| Compound | Space group | Case | Theory | Surface energy γ [J m-2] |
|---|---|---|---|---|
| Y2FeCo3 | P63/mmc | (10-10) surface plane, thickness t = 4.4 Å | DFT (PBEsol) | 1.52 |